Relaxed structures from a DFT study of Co at the coincidence interface of Rh(111) with two sheets of graphene

They can include metastable forms and reference structures, such as a clean host or a free molecule. Learned potentials proposed many of the starting structures, and made any amorphous part.

A periodic cell (CoRh107, net moment 3.5 μB), relaxed in r2SCAN+rVV10:
108
Lattice="11.362 0 0 0 11.362 0 0 0 11.362" pbc="T T T"
Rh 3.792 0 0
Co 7.574 0 0
Rh 11.357 -0.001 0
Rh 1.893 1.893 0
Rh 5.696 1.878 0
Rh 9.453 1.878 0
Rh 0.001 3.789 0
Rh 3.786 3.789 0
Rh 7.574 3.782 0
Rh 1.893 5.68 0
Rh 5.681 5.681 0
Rh 9.467 5.68 0
Rh 0.001 7.572 0
Rh 3.785 7.573 0
Rh 7.574 7.579 0
Rh 1.893 9.468 0
Rh 5.696 9.484 0
Rh 9.452 9.483 0.001
Rh 1.893 0 1.893
Rh 5.696 -0.001 1.878
Rh 9.453 0 1.878
Rh 3.791 1.892 1.892
Rh 7.574 1.877 1.878
Rh 11.358 1.892 1.893
Rh 1.893 3.787 1.895
Rh 5.682 3.783 1.893
Rh 9.467 3.783 1.893
Rh -0.001 5.681 1.895
Rh 3.788 5.68 1.895
Rh 7.574 5.68 1.893
Rh 1.893 7.574 1.895
Rh 5.682 7.578 1.892
Rh 9.467 7.578 1.893
Rh 3.791 9.469 1.893
Rh 7.575 9.483 1.878
Rh 11.358 9.469 1.893
Rh 0.001 0 3.789
Rh 3.785 -0.001 3.789
Rh 7.574 0 3.783
Rh 1.893 1.895 3.787
Rh 5.682 1.892 3.784
Rh 9.466 1.892 3.784
Rh 3.789 3.786 3.786
Rh 7.574 3.788 3.789
Rh 11.36 3.785 3.786
Rh 1.893 5.681 3.788
Rh 5.679 5.681 3.787
Rh 9.469 5.68 3.788
Rh 3.789 7.576 3.786
Rh 7.574 7.572 3.789
Rh 11.36 7.576 3.786
Rh 1.893 9.467 3.787
Rh 5.682 9.469 3.784
Rh 9.467 9.469 3.784
Rh 1.893 -0.001 5.681
Rh 5.681 0 5.681
Rh 9.467 0 5.681
Rh -0.001 1.895 5.681
Rh 3.787 1.894 5.681
Rh 7.574 1.893 5.681
Rh 1.893 3.787 5.681
Rh 5.679 3.787 5.681
Rh 9.469 3.787 5.681
Rh 0 5.681 5.681
Rh 3.786 5.681 5.681
Rh 7.574 5.681 5.681
Rh 1.893 7.574 5.681
Rh 5.679 7.575 5.681
Rh 9.469 7.574 5.681
Rh -0.001 9.467 5.681
Rh 3.787 9.467 5.681
Rh 7.574 9.468 5.681
Rh 0.001 -0.001 7.573
Rh 3.786 -0.001 7.574
Rh 7.574 0 7.58
Rh 1.893 1.895 7.575
Rh 5.682 1.892 7.579
Rh 9.466 1.892 7.579
Rh 3.788 3.785 7.576
Rh 7.574 3.789 7.574
Rh 11.36 3.785 7.576
Rh 1.893 5.681 7.574
Rh 5.679 5.681 7.575
Rh 9.469 5.681 7.575
Rh 3.789 7.576 7.576
Rh 7.574 7.573 7.574
Rh 11.36 7.576 7.576
Rh 1.893 9.467 7.575
Rh 5.682 9.469 7.579
Rh 9.467 9.469 7.579
Rh 1.893 -0.001 9.469
Rh 5.696 -0.001 9.484
Rh 9.452 0 9.485
Rh 3.791 1.892 9.469
Rh 7.574 1.878 9.484
Rh 11.358 1.892 9.47
Rh 1.893 3.787 9.467
Rh 5.681 3.783 9.469
Rh 9.467 3.783 9.47
Rh -0.001 5.681 9.467
Rh 3.787 5.681 9.467
Rh 7.574 5.681 9.469
Rh 1.893 7.575 9.467
Rh 5.682 7.578 9.47
Rh 9.466 7.578 9.47
Rh 3.791 9.469 9.47
Rh 7.574 9.484 9.484
Rh 11.357 9.469 9.47

A periodic cell (CoRh108, net moment 1.2 μB), relaxed in r2SCAN+rVV10:
109
Lattice="11.362 0 0 0 11.362 0 0 0 11.362" pbc="T T T"
Rh 0.009 0.009 0.008
Rh 3.777 0.011 0.008
Rh 0.007 3.779 0.007
Rh 3.776 3.778 0.009
Rh 7.573 7.576 0.001
Co 1.892 1.894 1.892
Rh 4.099 1.895 1.893
Rh 7.573 1.894 1.892
Rh 11.047 1.894 1.891
Rh 5.714 3.833 1.893
Rh 9.434 3.833 1.892
Rh 1.891 4.1 1.892
Rh 3.83 5.714 1.891
Rh 7.574 5.688 1.892
Rh 11.316 5.716 1.893
Rh 1.892 7.576 1.892
Rh 5.686 7.575 1.892
Rh 9.461 7.575 1.892
Rh 3.831 9.434 1.891
Rh 11.316 9.436 1.893
Rh 7.573 9.462 1.892
Rh 1.893 11.049 1.893
Rh 5.713 11.317 1.892
Rh 9.432 11.317 1.892
Rh 0.009 0.011 3.776
Rh 3.777 0.01 3.777
Rh 5.714 1.894 3.831
Rh 9.434 1.894 3.831
Rh 0.008 3.777 3.776
Rh 3.776 3.78 3.776
Rh 7.574 3.801 3.799
Rh 1.892 5.715 3.83
Rh 5.689 5.69 3.795
Rh 9.459 5.69 3.796
Rh 3.799 7.575 3.799
Rh 7.574 7.575 3.784
Rh 11.348 7.575 3.799
Rh 1.892 9.435 3.831
Rh 5.689 9.459 3.794
Rh 9.458 9.46 3.796
Rh 7.574 11.349 3.799
Rh 1.893 1.895 4.099
Rh 3.831 1.893 5.713
Rh 7.574 1.894 5.686
Rh 11.316 1.895 5.714
Rh 1.893 3.833 5.714
Rh 5.688 3.797 5.688
Rh 9.458 3.797 5.689
Rh 3.795 5.691 5.689
Rh 7.573 5.686 5.683
Rh 11.351 5.691 5.689
Rh 1.892 7.575 5.686
Rh 5.684 7.574 5.683
Rh 9.463 7.576 5.683
Rh 3.794 9.459 5.689
Rh 7.573 9.465 5.683
Rh 11.351 9.46 5.688
Rh 1.892 11.318 5.713
Rh 5.689 11.354 5.688
Rh 9.458 11.354 5.689
Rh 7.573 0.001 7.573
Rh 1.892 1.894 7.573
Rh 5.686 1.895 7.573
Rh 9.461 1.894 7.573
Rh 3.799 3.8 7.573
Rh 7.574 3.787 7.573
Rh 11.348 3.801 7.573
Rh 1.892 5.688 7.573
Rh 5.683 5.685 7.573
Rh 9.463 5.685 7.573
Rh 0 7.576 7.573
Rh 3.785 7.574 7.573
Rh 7.573 7.575 7.573
Rh 1.892 9.462 7.573
Rh 5.683 9.465 7.573
Rh 9.463 9.465 7.573
Rh 3.799 11.349 7.574
Rh 11.348 11.35 7.573
Rh 3.831 1.893 9.432
Rh 11.316 1.895 9.433
Rh 1.892 3.833 9.434
Rh 1.892 11.317 9.433
Rh 7.573 1.894 9.46
Rh 5.689 3.797 9.457
Rh 9.458 3.796 9.458
Rh 3.795 5.69 9.458
Rh 7.573 5.686 9.463
Rh 11.352 5.691 9.457
Rh 1.893 7.576 9.46
Rh 5.684 7.575 9.463
Rh 9.463 7.576 9.463
Rh 3.796 9.46 9.457
Rh 7.573 9.465 9.463
Rh 11.352 9.46 9.457
Rh 5.689 11.354 9.458
Rh 9.458 11.354 9.458
Rh 1.892 1.894 11.047
Rh 5.713 1.894 11.316
Rh 9.433 1.895 11.316
Rh 7.573 3.801 11.348
Rh 1.893 5.716 11.316
Rh 3.799 7.575 11.348
Rh 11.348 7.575 11.348
Rh 1.893 9.436 11.316
Rh 7.573 11.35 11.347
Rh 5.689 5.69 11.351
Rh 9.458 5.691 11.352
Rh 5.688 9.46 11.351
Rh 9.458 9.46 11.352

A periodic cell (C64CoRh90, net moment 7.1 μB), relaxed in r2SCAN+rVV10 with the first 45 atoms held:
155
Lattice="9.3746 2.3196 0 -6.6962 6.9589 0 0 0 22.1977" pbc="T T T"
C -3.356 3.497 15.655
C 5.347 3.485 15.655
C 4 3.873 15.656
C 6.356 4.457 15.656
C 3.663 5.233 15.655
C 4.673 6.205 15.656
C 5.68 2.144 15.91
C 3.005 2.914 15.913
C 7.684 4.075 15.913
C -2.361 4.456 15.91
C 2.336 5.615 15.91
C 4.34 7.546 15.913
C 4.676 1.186 16.094
C 3.344 1.572 16.113
C 7.012 1.767 16.105
C -0.698 2.72 16.113
C 8.012 2.727 16.094
C 1.674 3.304 16.094
C -1.03 4.066 16.094
C 1.343 4.65 16.105
C -2.7 5.798 16.105
C -4.032 6.185 16.094
C 2.008 6.963 16.094
C 3.008 7.923 16.113
C 2.346 0.584 16.37
C 0.992 0.979 16.419
C 0.657 2.349 16.37
C 9.347 2.323 16.37
C -0.012 5.023 16.354
C -0.347 6.391 16.391
C -1.7 6.785 16.354
C 0.67 7.366 16.354
Rh 0.968 2.531 18.628
Rh 9.034 2.502 18.628
Rh -0.329 4.842 18.623
Rh -4.348 7.182 18.628
Rh -1.699 7.15 18.623
Rh 0.985 7.182 18.623
Rh -1.703 2.513 18.7
Rh 3.668 2.546 18.7
Rh 6.334 2.536 18.697
Rh -3.027 4.827 18.697
Rh 5.01 4.845 18.724
Rh 2.348 4.853 18.697
Rh 3.69 7.157 18.7
Rh 0.991 0.978 0.811
Rh 3.676 0.976 0.803
Rh -3.024 3.296 0.811
Rh -0.349 3.304 0.803
Rh 2.331 3.3 0.806
Rh 5.006 3.297 0.811
Rh 7.686 3.297 0.807
Rh -4.364 5.616 0.807
Rh -1.687 5.618 0.799
Rh 0.991 5.617 0.799
Rh 3.67 5.62 0.81
Rh -0.347 7.936 0.8
Rh 2.327 7.933 0.803
Rh -1.689 2.524 3
Rh 0.989 2.52 3.006
Rh 3.668 2.526 3
Rh 6.353 2.522 2.998
Rh 9.031 2.527 3.006
Rh -0.35 4.842 2.998
Rh 2.325 4.842 2.998
Rh 5.008 4.845 2.997
Rh -3.027 4.85 2.998
Rh -4.37 7.168 3.006
Rh -1.689 7.167 2.998
Rh 0.994 7.164 2.998
Rh 3.671 7.164 3
Rh -0.34 1.748 5.205
Rh 2.32 1.747 5.205
Rh 5.006 1.753 5.199
Rh -1.688 4.07 5.198
Rh 0.991 4.068 5.195
Rh 3.668 4.074 5.198
Rh 6.346 4.072 5.198
Rh -5.706 6.402 5.205
Rh -3.032 6.393 5.195
Rh -0.349 6.392 5.199
Rh 2.331 6.393 5.198
Rh 5.009 6.391 5.198
Rh 0.993 8.715 5.195
Co 0.99 0.979 7.382
Rh 3.644 0.972 7.359
Rh -3.025 3.295 7.361
Rh -0.331 3.28 7.359
Rh 2.324 3.273 7.359
Rh 5.003 3.298 7.361
Rh 7.71 3.308 7.36
Rh -4.387 5.635 7.359
Rh -1.696 5.621 7.363
Rh 0.991 5.611 7.363
Rh 3.67 5.622 7.361
Rh -0.343 7.943 7.363
Rh 2.336 7.963 7.359
Rh -1.684 2.528 9.512
Rh 0.987 2.501 9.481
Rh 3.667 2.518 9.511
Rh 6.356 2.521 9.506
Rh 9.045 2.534 9.482
Rh -0.359 4.847 9.505
Rh 2.32 4.836 9.507
Rh 5.007 4.844 9.52
Rh -3.031 4.855 9.507
Rh -4.388 7.176 9.481
Rh -1.683 7.17 9.505
Rh 0.99 7.154 9.504
Rh 3.661 7.166 9.511
C -3.355 3.495 12.537
C 5.347 3.489 12.539
C 5.012 4.846 12.473
C 3.669 5.234 12.537
C -1.683 1.752 12.625
C 4.342 2.523 12.613
C 3.002 2.912 12.624
C -2.016 3.107 12.612
C 6.685 3.103 12.613
C 2.665 4.268 12.61
C -3.69 4.847 12.61
C -5.033 5.234 12.623
C 3.335 6.587 12.61
C -0.011 0.013 12.719
C 2.334 0.593 12.719
C 4.677 1.173 12.737
C -0.346 1.367 12.706
C 7.019 1.753 12.737
C 1.999 1.947 12.705
C 0.66 2.334 12.718
C 0.325 3.687 12.749
C -1.014 4.073 12.735
C 1.33 4.654 12.734
C -2.688 5.811 12.735
C -5.367 6.585 12.705
C 1.998 6.973 12.735
C -3.023 7.164 12.75
C 1.662 8.325 12.75
C -1.349 5.425 12.794
C 0.995 6.006 12.793
C -0.345 6.392 12.847
C -0.681 7.746 12.795
Rh -0.34 1.749 20.843
Rh 2.324 1.747 20.843
Rh 5.011 1.74 20.833
Rh -1.678 4.08 20.834
Rh 0.986 4.059 20.823
Rh 3.662 4.066 20.845
Rh 6.358 4.066 20.845
Rh -5.706 6.401 20.844
Rh -3.034 6.402 20.823
Rh -0.348 6.392 20.824
Rh 2.319 6.396 20.833
Rh 5.009 6.402 20.845
Rh 1.005 8.712 20.824

A periodic cell (C64CoRh90, net moment 6.9 μB), relaxed in r2SCAN+rVV10 with the first 45 atoms held:
155
Lattice="9.3746 2.3196 0 -6.6962 6.9589 0 0 0 22.1977" pbc="T T T"
C -3.356 3.497 15.655
C 5.347 3.485 15.655
C 4 3.873 15.656
C 6.356 4.457 15.656
C 3.663 5.233 15.655
C 4.673 6.205 15.656
C 5.68 2.144 15.91
C 3.005 2.914 15.913
C 7.684 4.075 15.913
C -2.361 4.456 15.91
C 2.336 5.615 15.91
C 4.34 7.546 15.913
C 4.676 1.186 16.094
C 3.344 1.572 16.113
C 7.012 1.767 16.105
C -0.698 2.72 16.113
C 8.012 2.727 16.094
C 1.674 3.304 16.094
C -1.03 4.066 16.094
C 1.343 4.65 16.105
C -2.7 5.798 16.105
C -4.032 6.185 16.094
C 2.008 6.963 16.094
C 3.008 7.923 16.113
C 2.346 0.584 16.37
C 0.992 0.979 16.419
C 0.657 2.349 16.37
C 9.347 2.323 16.37
C -0.012 5.023 16.354
C -0.347 6.391 16.391
C -1.7 6.785 16.354
C 0.67 7.366 16.354
Rh 0.968 2.531 18.628
Rh 9.034 2.502 18.628
Rh -0.329 4.842 18.623
Rh -4.348 7.182 18.628
Rh -1.699 7.15 18.623
Rh 0.985 7.182 18.623
Rh -1.703 2.513 18.7
Rh 3.668 2.546 18.7
Rh 6.334 2.536 18.697
Rh -3.027 4.827 18.697
Rh 5.01 4.845 18.724
Rh 2.348 4.853 18.697
Rh 3.69 7.157 18.7
Rh 0.992 0.979 0.807
Rh 3.676 0.978 0.805
Rh -3.029 3.298 0.804
Rh -0.35 3.304 0.807
Rh 2.331 3.298 0.806
Rh 5.011 3.299 0.805
Rh 7.685 3.3 0.806
Rh -4.362 5.613 0.814
Rh -1.687 5.619 0.798
Rh 0.989 5.618 0.798
Rh 3.665 5.613 0.811
Rh -0.348 7.938 0.8
Rh 2.327 7.937 0.811
Rh -1.684 2.525 3.004
Rh 0.986 2.525 3.006
Rh 3.665 2.526 3.003
Rh 6.351 2.523 2.998
Rh 9.028 2.523 3.001
Rh -0.351 4.841 3
Rh 2.328 4.846 2.996
Rh 5.011 4.846 2.996
Rh -3.029 4.851 2.996
Rh -4.369 7.169 3.004
Rh -1.689 7.166 2.998
Rh 0.991 7.162 2.998
Rh 3.67 7.167 3.003
Rh -0.352 1.765 5.205
Rh 2.323 1.757 5.198
Rh 5.007 1.754 5.199
Rh -1.68 4.069 5.203
Rh 0.98 4.068 5.201
Rh 3.667 4.075 5.199
Rh 6.35 4.077 5.197
Rh -5.706 6.392 5.199
Rh -3.026 6.391 5.197
Rh -0.348 6.387 5.196
Rh 2.329 6.392 5.197
Rh 5.008 6.391 5.197
Rh 0.989 8.712 5.197
Rh 0.97 0.997 7.355
Rh 3.662 0.984 7.36
Rh -3.006 3.308 7.362
Co -0.35 3.298 7.384
Rh 2.305 3.291 7.36
Rh 5.013 3.305 7.366
Rh 7.692 3.325 7.361
Rh -4.364 5.616 7.358
Rh -1.673 5.6 7.362
Rh 0.985 5.593 7.36
Rh 3.664 5.615 7.362
Rh -0.351 7.934 7.363
Rh 2.328 7.944 7.356
Rh -1.673 2.539 9.484
Rh 0.964 2.531 9.482
Rh 3.67 2.525 9.513
Rh 6.354 2.518 9.511
Rh 9.026 2.523 9.506
Rh -0.353 4.822 9.48
Rh 2.32 4.835 9.509
Rh 5.007 4.845 9.524
Rh -3.027 4.856 9.511
Rh -4.369 7.172 9.504
Rh -1.691 7.17 9.505
Rh 0.988 7.158 9.5
Rh 3.664 7.165 9.507
C -3.342 3.49 12.54
C 5.36 3.484 12.537
C 5.025 4.841 12.472
C 3.682 5.229 12.535
C -1.671 1.748 12.634
C 4.355 2.518 12.609
C 3.015 2.907 12.619
C -2.004 3.102 12.619
C 6.698 3.098 12.617
C 2.678 4.263 12.607
C -3.677 4.842 12.612
C -5.02 5.229 12.623
C 3.348 6.583 12.61
C 0.002 0.008 12.717
C 2.347 0.588 12.711
C 4.69 1.168 12.735
C -0.333 1.362 12.708
C 7.032 1.748 12.74
C 2.012 1.942 12.7
C 0.673 2.329 12.717
C 0.338 3.682 12.749
C -1.002 4.068 12.74
C 1.343 4.65 12.733
C -2.675 5.806 12.737
C -5.355 6.58 12.701
C 2.011 6.968 12.735
C -3.01 7.159 12.746
C -1.336 5.42 12.796
C 1.008 6.001 12.793
C -0.332 6.387 12.846
C -0.668 7.741 12.796
C 1.675 8.32 12.752
Rh -0.339 1.75 20.844
Rh 2.324 1.747 20.843
Rh 5.011 1.738 20.833
Rh -1.677 4.08 20.833
Rh 0.985 4.061 20.824
Rh 3.661 4.066 20.843
Rh 6.361 4.067 20.842
Rh -5.705 6.399 20.846
Rh -3.036 6.402 20.824
Rh -0.348 6.392 20.824
Rh 2.318 6.4 20.835
Rh 5.003 6.404 20.845
Rh 1.005 8.712 20.825

A periodic cell (C64CoRh90, net moment 7 μB), relaxed in r2SCAN+rVV10 with the first 45 atoms held:
155
Lattice="9.3746 2.3196 0 -6.6962 6.9589 0 0 0 22.1977" pbc="T T T"
C -3.356 3.497 15.655
C 5.347 3.485 15.655
C 4 3.873 15.656
C 6.356 4.457 15.656
C 3.663 5.233 15.655
C 4.673 6.205 15.656
C 5.68 2.144 15.91
C 3.005 2.914 15.913
C 7.684 4.075 15.913
C -2.361 4.456 15.91
C 2.336 5.615 15.91
C 4.34 7.546 15.913
C 4.676 1.186 16.094
C 3.344 1.572 16.113
C 7.012 1.767 16.105
C -0.698 2.72 16.113
C 8.012 2.727 16.094
C 1.674 3.304 16.094
C -1.03 4.066 16.094
C 1.343 4.65 16.105
C -2.7 5.798 16.105
C -4.032 6.185 16.094
C 2.008 6.963 16.094
C 3.008 7.923 16.113
C 2.346 0.584 16.37
C 0.992 0.979 16.419
C 0.657 2.349 16.37
C 9.347 2.323 16.37
C -0.012 5.023 16.354
C -0.347 6.391 16.391
C -1.7 6.785 16.354
C 0.67 7.366 16.354
Rh 0.968 2.531 18.628
Rh 9.034 2.502 18.628
Rh -0.329 4.842 18.623
Rh -4.348 7.182 18.628
Rh -1.699 7.15 18.623
Rh 0.985 7.182 18.623
Rh -1.703 2.513 18.7
Rh 3.668 2.546 18.7
Rh 6.334 2.536 18.697
Rh -3.027 4.827 18.697
Rh 5.01 4.845 18.724
Rh 2.348 4.853 18.697
Rh 3.69 7.157 18.7
Rh 0.996 0.977 0.814
Rh 3.678 0.978 0.803
Rh -3.028 3.301 0.804
Rh -0.348 3.305 0.803
Rh 2.333 3.3 0.807
Rh 5.011 3.3 0.805
Rh 7.687 3.304 0.813
Rh -4.364 5.615 0.806
Rh -1.686 5.619 0.802
Rh 0.991 5.616 0.797
Rh 3.671 5.615 0.805
Rh -0.347 7.938 0.798
Rh 2.324 7.93 0.811
Rh -1.685 2.521 3
Rh 0.99 2.526 3.004
Rh 3.668 2.525 3.003
Rh 6.351 2.521 2.997
Rh 9.03 2.526 3.004
Rh -0.351 4.846 2.999
Rh 2.327 4.845 2.998
Rh 5.011 4.846 2.996
Rh -3.022 4.851 3
Rh -4.368 7.169 3.001
Rh -1.687 7.164 3
Rh 0.996 7.165 2.995
Rh 3.675 7.168 3.002
Rh 5.012 1.749 5.196
Rh -0.349 1.754 5.199
Rh 2.333 1.754 5.2
Rh -1.688 4.084 5.202
Rh 0.986 4.077 5.195
Rh 3.671 4.075 5.2
Rh 6.348 4.075 5.198
Rh -5.703 6.391 5.199
Rh -3.015 6.389 5.202
Rh -0.354 6.387 5.202
Rh 2.331 6.393 5.198
Rh 5.015 6.396 5.197
Rh 0.991 8.712 5.196
Rh 0.996 0.978 7.354
Rh 3.688 0.963 7.359
Rh -3.02 3.323 7.363
Rh -0.366 3.317 7.356
Rh 2.326 3.303 7.362
Rh 5.01 3.296 7.366
Rh 7.688 3.306 7.357
Rh -4.341 5.628 7.36
Co -1.69 5.619 7.386
Rh 0.969 5.612 7.361
Rh 3.678 5.622 7.366
Rh -0.353 7.916 7.359
Rh 2.327 7.937 7.356
Rh -1.687 2.529 9.511
Rh 0.986 2.526 9.504
Rh 3.667 2.526 9.513
Rh 6.357 2.521 9.505
Rh 9.031 2.522 9.501
Rh 2.327 4.842 9.511
Rh 5.01 4.843 9.527
Rh -3.012 4.866 9.482
Rh -0.374 4.856 9.479
Rh -1.683 7.144 9.478
Rh -4.362 7.173 9.507
Rh 0.991 7.156 9.503
Rh 3.667 7.167 9.51
C -3.332 3.562 12.549
C 5.37 3.555 12.537
C 5.035 4.912 12.473
C 3.693 5.301 12.532
C -1.66 1.819 12.625
C 4.365 2.589 12.607
C 3.025 2.978 12.611
C -1.994 3.174 12.616
C 6.708 3.169 12.615
C 2.688 4.334 12.595
C -3.667 4.913 12.628
C -5.009 5.3 12.634
C 3.359 6.654 12.61
C 0.012 0.08 12.715
C 2.357 0.659 12.718
C 4.7 1.239 12.739
C -0.323 1.433 12.699
C 7.042 1.82 12.738
C 2.022 2.013 12.693
C 0.683 2.4 12.703
C 0.348 3.754 12.736
C -0.991 4.14 12.734
C 1.353 4.721 12.72
C -2.665 5.877 12.75
C -5.344 6.651 12.708
C 2.021 7.039 12.731
C 1.685 8.392 12.749
C -1.326 5.491 12.798
C 1.018 6.073 12.785
C -0.322 6.459 12.845
C -3 7.231 12.757
C -0.658 7.812 12.797
Rh -0.337 1.748 20.845
Rh 2.323 1.746 20.843
Rh 5.011 1.739 20.833
Rh -1.675 4.081 20.834
Rh 0.987 4.06 20.823
Rh 3.661 4.064 20.842
Rh 6.362 4.066 20.843
Rh -5.709 6.401 20.846
Rh -3.035 6.402 20.825
Rh -0.348 6.393 20.824
Rh 2.319 6.399 20.833
Rh 5.008 6.404 20.842
Rh 1.006 8.716 20.826

A periodic cell (C64CoRh90, net moment 7 μB), relaxed in r2SCAN+rVV10 with the first 45 atoms held:
155
Lattice="9.3746 2.3196 0 -6.6962 6.9589 0 0 0 22.1977" pbc="T T T"
C -3.356 3.497 15.655
C 5.347 3.485 15.655
C 4 3.873 15.656
C 6.356 4.457 15.656
C 3.663 5.233 15.655
C 4.673 6.205 15.656
C 5.68 2.144 15.91
C 3.005 2.914 15.913
C 7.684 4.075 15.913
C -2.361 4.456 15.91
C 2.336 5.615 15.91
C 4.34 7.546 15.913
C 4.676 1.186 16.094
C 3.344 1.572 16.113
C 7.012 1.767 16.105
C -0.698 2.72 16.113
C 8.012 2.727 16.094
C 1.674 3.304 16.094
C -1.03 4.066 16.094
C 1.343 4.65 16.105
C -2.7 5.798 16.105
C -4.032 6.185 16.094
C 2.008 6.963 16.094
C 3.008 7.923 16.113
C 2.346 0.584 16.37
C 0.992 0.979 16.419
C 0.657 2.349 16.37
C 9.347 2.323 16.37
C -0.012 5.023 16.354
C -0.347 6.391 16.391
C -1.7 6.785 16.354
C 0.67 7.366 16.354
Rh 0.968 2.531 18.628
Rh 9.034 2.502 18.628
Rh -0.329 4.842 18.623
Rh -4.348 7.182 18.628
Rh -1.699 7.15 18.623
Rh 0.985 7.182 18.623
Rh -1.703 2.513 18.7
Rh 3.668 2.546 18.7
Rh 6.334 2.536 18.697
Rh -3.027 4.827 18.697
Rh 5.01 4.845 18.724
Rh 2.348 4.853 18.697
Rh 3.69 7.157 18.7
Rh 0.991 0.98 0.807
Rh 3.677 0.978 0.804
Rh -3.033 3.297 0.811
Rh -0.35 3.303 0.804
Rh 2.332 3.299 0.81
Rh 5.01 3.299 0.803
Rh 7.686 3.298 0.808
Rh -4.365 5.621 0.813
Rh -1.684 5.616 0.805
Rh 0.992 5.617 0.798
Rh 3.669 5.617 0.804
Rh -0.347 7.938 0.8
Rh 2.326 7.933 0.805
Rh -1.684 2.523 3.002
Rh 0.992 2.526 3.005
Rh 3.663 2.527 3.004
Rh 6.349 2.524 2.999
Rh 9.029 2.526 3.004
Rh -3.026 4.85 2.999
Rh -0.353 4.846 2.995
Rh 2.326 4.841 3
Rh 5.011 4.847 2.994
Rh -4.368 7.164 3.001
Rh -1.69 7.169 2.998
Rh 0.992 7.163 2.998
Rh 3.669 7.166 3.002
Rh -0.346 1.758 5.198
Rh 2.329 1.767 5.205
Rh 5.001 1.756 5.197
Rh -1.69 4.072 5.197
Rh 0.999 4.071 5.201
Rh 3.66 4.068 5.204
Rh 6.343 4.073 5.199
Rh -5.705 6.393 5.2
Rh -3.027 6.393 5.196
Rh -0.349 6.391 5.198
Rh 2.331 6.386 5.196
Rh 5.008 6.391 5.198
Rh 0.988 8.711 5.198
Rh 0.996 1.005 7.357
Rh 3.649 0.998 7.357
Rh -3.035 3.296 7.362
Rh -0.326 3.308 7.357
Co 2.329 3.298 7.385
Rh 4.983 3.294 7.364
Rh 7.692 3.304 7.362
Rh -4.369 5.624 7.358
Rh -1.687 5.616 7.358
Rh 1.009 5.6 7.362
Rh 3.663 5.593 7.362
Rh -0.355 7.945 7.363
Rh 2.328 7.933 7.36
Rh -1.686 2.527 9.509
Rh 1 2.535 9.481
Rh 3.647 2.53 9.485
Rh 6.358 2.525 9.512
Rh 9.029 2.517 9.508
Rh -0.352 4.848 9.504
Rh 2.323 4.818 9.484
Rh 5.005 4.84 9.525
Rh -3.031 4.854 9.505
Rh -4.372 7.172 9.506
Rh -1.688 7.17 9.501
Rh 0.986 7.161 9.504
Rh 3.664 7.164 9.509
C 5.346 3.473 12.543
C 5.011 4.83 12.475
C 3.669 5.218 12.539
C 6.019 5.799 12.538
C 4.342 2.508 12.621
C 3.002 2.897 12.631
C -2.017 3.092 12.613
C 6.685 3.087 12.613
C 7.691 4.057 12.623
C 2.665 4.252 12.617
C -3.69 4.832 12.608
C 3.335 6.572 12.605
C 4.342 7.538 12.616
C 2.334 0.577 12.711
C 4.677 1.158 12.74
C -0.346 1.351 12.7
C 7.018 1.738 12.737
C 1.999 1.931 12.705
C 0.659 2.318 12.719
C 9.363 2.317 12.707
C -1.015 4.057 12.738
C 1.33 4.639 12.74
C -2.688 5.795 12.735
C -5.368 6.569 12.694
C 1.998 6.957 12.729
C -3.023 7.149 12.748
C 1.662 8.31 12.742
C 0.325 3.672 12.754
C -1.35 5.409 12.796
C 0.994 5.991 12.794
C -0.345 6.377 12.848
C -0.681 7.73 12.797
Rh -0.339 1.75 20.843
Rh 2.325 1.747 20.843
Rh 5.011 1.739 20.832
Rh -1.679 4.08 20.836
Rh 0.985 4.059 20.824
Rh 3.66 4.065 20.843
Rh 6.361 4.069 20.843
Rh -5.706 6.401 20.844
Rh -3.033 6.401 20.826
Rh -0.349 6.392 20.825
Rh 2.317 6.397 20.833
Rh 5.008 6.407 20.845
Rh 1.005 8.713 20.824
